Calculated properties

According to r2SCAN+rVV10, FrLi<sub>2</sub>Bi in #59 has a closest Li–Li contact distance of 2.85 Å, a shortest Li–Bi distance of 2.87 Å and a shortest Fr–Li distance of 3.74 Å.
According to HSE06, Rb2NaCaCl5 in Cmcm has a calculated minimum direct band gap of 6.15 eV and a calculated band gap with SOC of 6.14 eV.
At the r2SCAN level, TaMo<sub>2</sub>Si<sub>6</sub> in #21 shows an imaginary part of the interband dielectric function at 0.5 eV of 21, an imaginary part of the interband dielectric function at 0.75 eV of 14, an imaginary part of the interband dielectric function at 1 eV of 7.2, an imaginary part of the interband dielectric function at 1.25 eV of 6.7, an imaginary part of the interband dielectric function at 1.5 eV of 14 and an imaginary part of the interband dielectric function at 2 eV of 22.
According to r2SCAN+rVV10, Ba5Ga2As6 in Pbam has a formation energy from the elements of -1.1 eV atom⁻¹.
According to r2SCAN+U+rVV10, KNaMn<sub>2</sub>Cl<sub>6</sub> in #15 has an electron m* at 5° relative to the a–b plane normal of 0.59 m₀, an electron m* (∥ b) of 0.64 m₀ and an electron effective mass at 5° from the a axis of 0.67 m₀.
According to r2SCAN, Sr<sub>3</sub>IrN<sub>3</sub> in #176 has a rigidity modulus of 39.9 GPa, a modulus of elasticity in tension of 101 GPa, a Poisson ratio (ν) of 0.27, a ρ<sub>calc</sub> of 6.08 g/cm³, a B of 73.2 GPa and a universal elastic anisotropy index of 0.11.
According to r2SCAN, MoNi<sub>3</sub>P<sub>2</sub> in #26 has a molybdenum 4d occupation number per atom of 5.6, a DOS-weighted average of E − E<sub>F</sub> over occupied Mo 4d states of -3.19 eV, a nickel 3d occupation number per atom of 8.8, a DOS-weighted average of E − E<sub>F</sub> over occupied Ni 3d states of -2.47 eV, a phosphorus 3p occupation number per atom of 3.7 and a DOS-weighted average of E − E<sub>F</sub> over occupied P 3p states of -5.82 eV.
According to r2SCAN+rVV10, Bi in #65 has a 450 nm reflectance of 96 %, a 550 nm reflectance of 96 %, a 633 nm reflectance of 96 % and a 650 nm reflectance of 96 %.
According to r2SCAN+rVV10, Ba2Pt3AgSb4 in P-4m2 has a density of states at the Fermi level with spin-orbit coupling of 0.45 per eV per atom.
At the r2SCAN level, Ti2Mn12P7 in P-6 shows a d ln μ/d ln V of the magnetic moment μ of 1.86 and a B of 121 GPa.
According to r2SCAN, MgRu<sub>2</sub>Si<sub>2</sub> in #127 (remark: metallic, and in good metals electrons carry most of the heat) has a K/μ of 2.38, a longitudinal speed of sound of 6.73 km s⁻¹, a transverse sound velocity of 3.49 km s⁻¹, a Debye sound velocity v<sub>D</sub> of 3.91 km s⁻¹, a Debye characteristic temperature of 486 K and a minimal lattice thermal conductivity (k<sub>min</sub>) of 1.3 W m-1 K-1.
At the r2SCAN + spin-orbit coupling level, InNb(PO<sub>4</sub>)<sub>2</sub>(SO<sub>4</sub>) in #9 shows a r2SCAN band gap with spin-orbit coupling of 3.20 eV.
According to r2SCAN, olivine-type Cd<sub>2</sub>GeO<sub>4</sub> has a shortest Ge–O distance of 1.74 Å and a shortest Cd–O distance of 2.25 Å.
At the r2SCAN shifted to the HSE06 gap level, NaLiCO<sub>3</sub> in #174 shows a static refractive index n(0) of 1.52, a high-frequency dielectric constant ε<sub>∞</sub> of 2.30, an index of refraction at 589 nm of 1.53, a long-wavelength Δn of 0.153, a birefringence at 589 nm of 0.160 and an Abbe value of 67. Measurements on NaLiCO3 (triclinic) find a size of the birefringence of 0.126 (single crystal, approximate).
At the r2SCAN level, Sr<sub>8</sub>GaSn<sub>2</sub> in #12 shows a mean atoms-in-molecules (AIM) charge on Sr of 1.05 e, a mean atoms-in-molecules (AIM) charge on Ga of -3.08 e and a mean atoms-in-molecules (AIM) charge on Sn of -2.65 e.
According to r2SCAN, SrPd<sub>2</sub>InSn in #129 has a 450 nm reflectance of 42 %, a 550 nm reflectance of 68 %, a 633 nm reflectance of 71 % and a 650 nm reflectance of 73 %.